DFT results

* Rb4Au2SbBi (Amm2), neutral Au-on-Sb antisite, 32-atom cell: r2SCAN average outward movement of the atoms coordinating the defect site -0.189 Å, max. displacement of host atoms 0.303 Å
* (101̄1) mu-Nb₇Fe₆ surface, 12.6 Å film: r2SCAN+rVV10 vacuum work function 4.1 eV
* K2UF6 (P-62m), (10-10) surface, 11.3 Å film: HSE06 ionization potential 5.1 eV
* In₃AlGa₂As₃Sb₃ (P31m): GAM longitudinal wave velocity of the polycrystalline aggregate 3.901 km/s, polycrystalline transverse sound velocity 2.302 km/s, elastic-constant Debye temperature TD 241.3 K
* CrS2 (R3m), sheet, 1 layer: HISS theoretical energy gap 1.1 eV
* Sr-Ca compound Sr₃Ca₅ (R3̄m), (112̄0) face, 6.0 Å film: optB88-vdW (remark: doubtful: it includes the strain energy of another functional's geometry) surface energy σ 0.5 J/m²
* Y2HfN3 (I4/mmm): r2SCAN+D3(BJ)-ATM+SOC DOS within ~0.4 eV of EF 0.173 states/eV per atom
* tantalum molybdenum selenide Ta₄MoSe₁₀ (Cm), Nb-on-Ta substitution (site 3 of 4), 1 in 12: PET-OMAD-S (machine-learned potential) (remark: doubtful: it includes the strain energy of another functional's geometry) substitution energy E_sub -0.2 eV